DFT results

We ran HSE06 with spin-orbit coupling on KP7 (space group P2_1/m) and found that its minimum direct gap minus fundamental gap from HSE06 with spin-orbit coupling is 0.05 eV and its Eg(HSE06) − Eg(HSE06+SOC) is 0.01 eV.

We ran HSE06 with spin-orbit coupling on NaTl2InF6 (space group Fm-3m) and found that its minimum direct gap minus fundamental gap from HSE06 with spin-orbit coupling is 0.00 eV and its Eg(HSE06) − Eg(HSE06+SOC) is 0.18 eV.